LAK on r2SCAN geometries gives an In atom (bonded to 4 O; to 5 O without the defect; 2.47 Å from the defect) at an O vacancy holding one H (charge -1; as H on metal; the missing O was bonded to 1 In, 2 Ga and 1 Zn; nearest metals Ga at 1.8 Å, In at 2.5 Å, Ga at 2.5 Å, Zn at 2.7 Å and Zn at 2.9 Å) in InGaZnO$_4$ in a low-density amorphous state at 5.53 g/cm³ (remark: such values missed their lab check, which had only other elements; a learned potential made the glass; it may ionize in a larger cell; metals trap two of the electrons, and in HSE06 such forms are almost never as stable as charge +1; includes a lasting rearrangement of the glass) a quadrupole coupling C_Q of ¹¹⁵In of -231 MHz.